Compound & Space group & Case & Theory & Remark & Result \\
\hline
alpha-alumina & No. 167 & Al-site Bi, charge -1, spin 1/2, about C3 symmetry, nucleus: O with 3 Al at 1.81 to 1.91 Å and 1 Bi at 2.14 Å, 2.14 Å from the atom with the most spin, mean of 3 alike & r2SCAN on HSE06 geometries & in a test radical the isotropic part was over 25% off the all-electron value & isotropic ¹⁷O hyperfine constant A$_{iso}$ -0.95 MHz; ¹⁷O anisotropic HFCC A$_{aniso}$ (A∥ = A$_{iso}$ + 2A_aniso) -3.75 MHz \\
monoclinic zirconium oxide & #14 & Ca-for-Zr substitution (Ca$_{\mathrm{Zr}}$), charge -1, spin 1/2, about C1 symmetry, nucleus: O with 3 Zr at 2.05 to 2.22 Å, 2.68 Å from the atom with the most spin & DD-PBE0 on HSE06 geometries & this charge is never the stable one & isotropic ¹⁷O hyperfine constant A$_{iso}$ -11.4 MHz; ¹⁷O anisotropic HFCC A$_{aniso}$ (A∥ = A$_{iso}$ + 2A_aniso) -10.7 MHz; ¹⁷O C$_Q$ -1.56 MHz; site spin magnetisation (Voronoi-cell integration) 0.062 electrons \\
monoclinic hafnium dioxide & #14 & Zr-for-Hf substitution adjacent to a Nb-for-Hf substitution (Zr$_{\mathrm{Hf}}$–Nb$_{\mathrm{Hf}}$), charge 0, spin 1/2, about C1 symmetry, nucleus: O with 1 Nb at 2.04 Å, 1 Zr at 2.04 Å and 1 Hf at 2.14 Å, 2.04 Å from the atom with the most spin & PBEsol on HSE06 geometries & - & isotropic ¹⁷O hyperfine constant A$_{iso}$ 4.31 MHz; ¹⁷O anisotropic HFCC A$_{aniso}$ (A∥ = A$_{iso}$ + 2A_aniso) -3.25 MHz; site spin magnetisation (Voronoi-cell integration) 0.035 electrons \\
HfZrO4 & Pc & Cr on Hf's site, polar orthorhombic phase, Hf and Zr in alternate (001) planes, charge 0, spin 1, about C1 symmetry, nucleus: O with 1 Cr at 2.12 Å, 2 Zr at 2.14 to 2.34 Å and 1 Hf at 2.25 Å, 2.12 Å from the atom with the most spin & PBEsol on HSE06 geometries & - & isotropic ¹⁷O hyperfine constant A$_{iso}$ 2.09 MHz; ¹⁷O anisotropic HFCC A$_{aniso}$ (A∥ = A$_{iso}$ + 2A_aniso) 1.51 MHz; ¹⁷O C$_Q$ -1.71 MHz; site spin magnetisation (Voronoi-cell integration) 0.012 electrons \\